According to r2SCAN, RuPdCa2O6 (No. 12) has a mean Bader charge (Ca) of 1.61 e, a mean Bader charge (Pd) of 1.35 e, a mean Bader charge (Ru) of 2.00 e and a mean Bader charge (O) of -1.10 e. At the r2SCAN level, Ni3SrGe2 (No. 12) shows a mean Bader charge (Sr) of 1.35 e, a mean Bader charge (Ni) of -0.19 e and a mean Bader charge (Ge) of -0.39 e. According to r2SCAN, Al3Au2NiZr3 (No. 189) has a mean Bader charge (Zr) of 1.63 e, a mean Bader charge (Ni) of -2.86 e, a mean Bader charge (Au) of -2.83 e and a mean Bader charge (Al) of 1.21 e. According to r2SCAN, IrHfBa2O6 (No. 166) has a mean Bader charge (Ba) of 1.61 e, a mean Bader charge (Hf) of 2.58 e, a mean Bader charge (Ir) of 1.70 e and a mean Bader charge (O) of -1.25 e.